First-principles data

[RPBE] AgBCsPd14S2 in P3 (remark: on (0001)): areal double-layer capacitance C_dl from DFT-RPBE = 10.4 μF/cm², E_pzc from RPBE = -1.66 V
[RPBE] Al4B12Co26LiNi14Pr in R3m (remark: on (0001)): areal double-layer capacitance C_dl from DFT-RPBE = 14.9 μF/cm², E_pzc from RPBE = -1.20 V
[RPBE] CsN4Ni20 in Cmmm (remark: on (010)): areal double-layer capacitance C_dl from DFT-RPBE = 8.9 μF/cm², E_pzc from RPBE = -2.00 V
[RPBE] In3Ni in P-3m1 (remark: on (11−21)): areal double-layer capacitance C_dl from DFT-RPBE = 20.7 μF/cm², E_pzc from RPBE = -0.90 V
[RPBE] InSb-IV in Cmcm (remark: on (001)): areal double-layer capacitance C_dl from DFT-RPBE = 14.0 μF/cm², E_pzc from RPBE = -0.94 V